DFT results

Formula; Symmetry; System; Functional; Result
HgGa4Sb4Te; R3m; +2% uniaxial strain along [11-20], other dimensions held; DFT-PBEsol; minimum optical phonon frequency ω_min at the Γ point (imaginary modes negative) 21.63 cm⁻¹
Al4As3GaP2; I-4m2, #119; -0.75% uniaxial strain along [110]; DFT-PBEsol; "minimum optical phonon frequency ω_min at the Γ point (imaginary modes negative) 71.24 cm⁻¹; direction-averaged optical dielectric constant 9.513; direction-averaged n(0) 3.084"
aluminium monoxycarbide; R-3m, #166; at 3 GPa; DFT-PBEsol; "minimum optical phonon frequency ω_min at the Γ point (imaginary modes negative) 147.3 cm⁻¹; lattice thermal conductivity at 300 K, averaged over x, y and z 18.09 W m⁻¹ K⁻¹; in-plane (⊥ c) lattice thermal conductivity at 300 K 18.98 W m⁻¹ K⁻¹; mean κ_lat of the monoisotopic crystal at T = 300 K 18.11 W m⁻¹ K⁻¹"
intermetallic Zr2TiAu; P4/mmm, #123; +0.8% biaxial strain in the (100) plane; EAM (force field); minimum optical phonon frequency ω_min at the Γ point (imaginary modes negative) 66.72 cm⁻¹
Zr2MoPt; Fm-3m; -; DFT-PBEsol; "minimum optical phonon frequency ω_min at the Γ point (imaginary modes negative) 146.6 cm⁻¹; EPC constant λ 0.174; average distance an electron travels between collisions at 300 K 15.29 nm"
Hg6S2SeTe3; P1, #1; -; DFT-PBEsol; minimum optical phonon frequency ω_min at the Γ point (imaginary modes negative) 21.29 cm⁻¹
intermetallic Co4PdPt3; I4/mmm, #139; -; EAM (force field); minimum optical phonon frequency ω_min at the Γ point (imaginary modes negative) 53.38 cm⁻¹
copper tin antimonide (Cu5SnSb); P4/mmm, #123; -; PET-OMat-S (machine-learned potential); minimum optical phonon frequency ω_min at the Γ point (imaginary modes negative) 73.82 cm⁻¹
AcBrGeMg; R-3m, #166; -; HSE06+D3(BJ); minimum optical phonon frequency ω_min at the Γ point (imaginary modes negative) 37.96 cm⁻¹
barium lead chloride (BaPbCl4); P4/mmm, #123; -; optB88-vdW; minimum optical phonon frequency ω_min at the Γ point (imaginary modes negative) 32.35 cm⁻¹
intermetallic Au2Ag5; C2/m, #12; -; DFT-r2SCAN; minimum optical phonon frequency ω_min at the Γ point (imaginary modes negative) 65.40 cm⁻¹
Ge2SSe2Te; P3m1, #156; on the lattice of Pt2SSe2Te; r2SCAN+rVV10; minimum optical phonon frequency ω_min at the Γ point (imaginary modes negative) 41.43 cm⁻¹
zinc mercury telluride (ZnHgTe2); P3m1, #156; -; SevenNet-l3i5+D3(BJ) (machine-learned potential); minimum optical phonon frequency ω_min at the Γ point (imaginary modes negative) 14.58 cm⁻¹
intermetallic Sr4ZnCdBi4; Cm, #8; +3.6% biaxial strain in the (001) plane; DFT-r2SCAN; minimum optical phonon frequency ω_min at the Γ point (imaginary modes negative) 41.12 cm⁻¹
C15 Co2Ti; Fd-3m, #227; +3% biaxial strain in the (110) plane, other dimensions held; PET-MAD-S 1.6 (machine-learned potential); minimum optical phonon frequency ω_min at the Γ point (imaginary modes negative) -32.59 cm⁻¹
Ag2BiAsO6; C2; +2.4% uniaxial strain along [100]; PET-OMat-S (machine-learned potential); minimum optical phonon frequency ω_min at the Γ point (imaginary modes negative) 44.31 cm⁻¹
C2SiTa2V; I4mm, #107; -; DFT-PBEsol; "minimum optical phonon frequency ω_min at the Γ point (imaginary modes negative) 93.47 cm⁻¹; phonon-limited basal-plane resistivity at 300 K 74.03 μΩ-cm; ρc (phonon-limited, 300 K) 1086 μΩ-cm; EPC constant λ 0.970; average distance an electron travels between collisions at 300 K 3.190 nm"
Se4TeZn5; I-4m2, #119; -; DFT-r2SCAN; minimum optical phonon frequency ω_min at the Γ point (imaginary modes negative) 48.35 cm⁻¹
intermetallic ZrRhNiGa; F-43m, #216; -; DFT-PBEsol; minimum optical phonon frequency ω_min at the Γ point (imaginary modes negative) 113.5 cm⁻¹
intermetallic CoAl3; P4/mmm, #123; -; DFT-HSE06; minimum optical phonon frequency ω_min at the Γ point (imaginary modes negative) 80.57 cm⁻¹
intermetallic HfPd3Au2; Cmmm, #65; -; HSE12; minimum optical phonon frequency ω_min at the Γ point (imaginary modes negative) 84.10 cm⁻¹
titanium antimonide (Ti3Sb); Pm-3n, #223; -; DFT-PBEsol; minimum optical phonon frequency ω_min at the Γ point (imaginary modes negative) 97.62 cm⁻¹
fluorite-type platinum dialuminide; -; +1.2% uniaxial strain along [111]; SevenNet-l3i5 (machine-learned potential); minimum optical phonon frequency ω_min at the Γ point (imaginary modes negative) 192.1 cm⁻¹
TaPd5; Cmmm; -; DFT-PBEsol; minimum optical phonon frequency ω_min at the Γ point (imaginary modes negative) 108.6 cm⁻¹